Simulation summary

cubic CsPbBr3 | LDA | conduction-band effective mass: 0.16 m_e
Zr4V4W3Re (space group C2/m), +2% uniaxial strain along [100] | PET-OMat-S (machine-learned potential) | strain energy: 2.317 meV/atom | uniaxial tensile stress (negative in compression): 2.206 GPa